Simulation summary

scalar-relativistic r²SCAN predicts that an isolated pair of neutral He and Pd atoms (lowest electronic state found, the interaction energy over the bare nuclei's repulsion) (remark: not checked against measurements) has a Coulomb screening factor for atoms 0.07 Å apart of 0.569, a Coulomb screening factor for atoms 0.1 Å apart of 0.472, a Coulomb screening factor for atoms 0.125 Å apart of 0.407, a Coulomb screening factor for atoms 0.15 Å apart of 0.354, a Coulomb screening factor for atoms 0.2 Å apart of 0.277 and a Coulomb screening factor for atoms 0.25 Å apart of 0.225.
scalar-relativistic r²SCAN predicts that the Fe–Au pair (neutral atoms, isolated) (lowest state found, E_int/Vnn, with Vnn the nuclear repulsion energy) (remark: not checked against measurements) has a Coulomb screening factor for atoms 1.4 Å apart of 0.00119, a Coulomb screening factor for atoms 1.5 Å apart of 0.000783, a Coulomb screening factor for atoms 1.6 Å apart of 0.000469, a Coulomb screening factor for atoms 1.8 Å apart of 9.07e-05, a Coulomb screening factor for atoms 2 Å apart of -9.45e-05 and a Coulomb screening factor for atoms 2.2 Å apart of -0.000177.
scalar-relativistic r²SCAN gives the Co–Cd pair (neutral atoms, isolated) (lowest state found, E_int/Vnn, with Vnn the nuclear repulsion energy) (remark: not checked against measurements; r2SCAN's free Co atom has a configuration that isn't the lowest in CCSD(T)) a Coulomb screening factor for atoms 1 Å apart of 0.00773, a Coulomb screening factor for atoms 1.1 Å apart of 0.00552, a Coulomb screening factor for atoms 1.2 Å apart of 0.00391, a Coulomb screening factor for atoms 1.3 Å apart of 0.00275, a Coulomb screening factor for atoms 1.4 Å apart of 0.00194 and a Coulomb screening factor for atoms 1.5 Å apart of 0.00134.
scalar-relativistic r²SCAN gives the K–Ag pair (neutral atoms, isolated) (lowest state found, E_int/Vnn, with Vnn the nuclear repulsion energy) (remark: not checked against measurements) a Coulomb screening factor for atoms 1.2 Å apart of 0.00504, a Coulomb screening factor for atoms 1.3 Å apart of 0.00362, a Coulomb screening factor for atoms 1.4 Å apart of 0.00258, a Coulomb screening factor for atoms 1.5 Å apart of 0.00182, a Coulomb screening factor for atoms 1.6 Å apart of 0.00126 and a Coulomb screening factor for atoms 1.8 Å apart of 0.000572.
scalar-relativistic r²SCAN predicts that an isolated pair of neutral H and Cr atoms (lowest electronic state found, the interaction energy over the bare nuclei's repulsion) (remark: not checked against measurements) has a Coulomb screening factor for atoms 1.2 Å apart of -0.000907 and a Coulomb screening factor for atoms 1.3 Å apart of -0.00464.
scalar-relativistic r²SCAN gives an isolated pair of neutral Fe and Ta atoms (lowest electronic state found, the interaction energy over the bare nuclei's repulsion) (remark: not checked against measurements; lacks spin-orbit coupling, which matters here) a Coulomb screening factor for atoms 1 Å apart of 0.00437, a Coulomb screening factor for atoms 1.1 Å apart of 0.00274, a Coulomb screening factor for atoms 1.2 Å apart of 0.00165, a Coulomb screening factor for atoms 1.3 Å apart of 0.000933, a Coulomb screening factor for atoms 1.4 Å apart of 0.000462 and a Coulomb screening factor for atoms 1.5 Å apart of 0.000167.
scalar-relativistic r²SCAN predicts that an isolated pair of neutral Mo and Sb atoms (lowest electronic state found, the interaction energy over the bare nuclei's repulsion) (remark: not checked against measurements) has a Coulomb screening factor for atoms 0.35 Å apart of 0.0954, a Coulomb screening factor for atoms 0.4 Å apart of 0.0748, a Coulomb screening factor for atoms 0.45 Å apart of 0.0603, a Coulomb screening factor for atoms 0.5 Å apart of 0.0498, a Coulomb screening factor for atoms 0.6 Å apart of 0.0344 and a Coulomb screening factor for atoms 0.7 Å apart of 0.0233.
scalar-relativistic r²SCAN predicts that an isolated pair of neutral Li and In atoms (lowest electronic state found, the interaction energy over the bare nuclei's repulsion) (remark: not checked against measurements) has a Coulomb screening factor for atoms 0.8 Å apart of 0.0299, a Coulomb screening factor for atoms 0.9 Å apart of 0.0215, a Coulomb screening factor for atoms 1 Å apart of 0.0155, a Coulomb screening factor for atoms 1.1 Å apart of 0.0114, a Coulomb screening factor for atoms 1.2 Å apart of 0.00844 and a Coulomb screening factor for atoms 1.3 Å apart of 0.00633.
scalar-relativistic r²SCAN predicts that the Ca–Bi pair (neutral atoms, isolated) (lowest state found, E_int/Vnn, with Vnn the nuclear repulsion energy) (remark: not checked against measurements) has a Coulomb screening factor for atoms 0.3 Å apart of 0.119, a Coulomb screening factor for atoms 0.35 Å apart of 0.0932, a Coulomb screening factor for atoms 0.4 Å apart of 0.0736, a Coulomb screening factor for atoms 0.45 Å apart of 0.0588, a Coulomb screening factor for atoms 0.5 Å apart of 0.0478 and a Coulomb screening factor for atoms 0.6 Å apart of 0.0327.
scalar-relativistic r²SCAN gives the Os–Pb pair (neutral atoms, isolated) (lowest state found, E_int/Vnn, with Vnn the nuclear repulsion energy) (remark: not checked against measurements; lacks spin-orbit coupling, which matters here) a Coulomb screening factor for atoms 1.2 Å apart of 0.00202, a Coulomb screening factor for atoms 1.3 Å apart of 0.00142, a Coulomb screening factor for atoms 1.4 Å apart of 0.000993, a Coulomb screening factor for atoms 1.5 Å apart of 0.000690, a Coulomb screening factor for atoms 1.6 Å apart of 0.000474 and a Coulomb screening factor for atoms 1.8 Å apart of 0.000186.
scalar-relativistic r²SCAN predicts that the F–Te pair (neutral atoms, isolated) (lowest state found, E_int/Vnn, with Vnn the nuclear repulsion energy) (remark: not checked against measurements) has a Coulomb screening factor for atoms 0.5 Å apart of 0.0686, a Coulomb screening factor for atoms 0.6 Å apart of 0.0465, a Coulomb screening factor for atoms 0.7 Å apart of 0.0326, a Coulomb screening factor for atoms 0.8 Å apart of 0.0235, a Coulomb screening factor for atoms 0.9 Å apart of 0.0166 and a Coulomb screening factor for atoms 1 Å apart of 0.0111.
scalar-relativistic r²SCAN predicts that the Si–Mo pair (neutral atoms, isolated) (lowest state found, E_int/Vnn, with Vnn the nuclear repulsion energy) (remark: not checked against measurements) has a Coulomb screening factor for atoms 0.2 Å apart of 0.254, a Coulomb screening factor for atoms 0.25 Å apart of 0.194, a Coulomb screening factor for atoms 0.3 Å apart of 0.152, a Coulomb screening factor for atoms 0.35 Å apart of 0.123, a Coulomb screening factor for atoms 0.4 Å apart of 0.101 and a Coulomb screening factor for atoms 0.45 Å apart of 0.0825.